Calculated properties

W(110) (clean surface), surface W atom (bonded to 10 W, and to F of the adsorbate; level with the adsorbate-free surface's top heavy atom; one of 2 alike) beside reacted hexafluorobutadiene (split into 3 × F (on W) and C4F3 (on W)), surface coverage 0.88 nm⁻² | r2SCAN on r2SCAN+rVV10 geometries (remark: other products may be lower) | ground-state partial charge on W from Bader analysis 0.28 e | net Bader charge of the core-ionized tungsten atom, core-hole charge included -0.27 e